First-principles data

## C11b-WSi2 (114)[1-10] STGB with interstitial F, one solute atom per 0.82 nm²
r²SCAN results
remark: not checked against measurements
segregation energy from an interstitial site in bulk WSi2 (negative if bound) (most stable site): -3.63 eV